Calculated properties

| Crystal | Method | Remark | Stretched Hf-N bond length in the TS geometry (bond breaking) [Å] | Forming N-H bond distance at the TS [Å] | Magnitude of the imaginary frequency at the transition state in the rigid-slab approximation [cm^-1] | net Bader charge of the adsorbate at the transition state [e] | ΔZPE‡ (forward) [eV] |
|---|---|---|---|---|---|---|---|
| reaction Hf(N(CH3)2)(NH)* + H* → Hf(NH)* + HN(CH3)2* on Hf/N-terminated HfN(100) | rev-vdW-DF2 | the program warned about an electronic state; the saddle is only one stage's, and another may be higher; DFT didn't follow the whole path | 3.34 | 1.04 | 65 | -0.26 | 0.12 |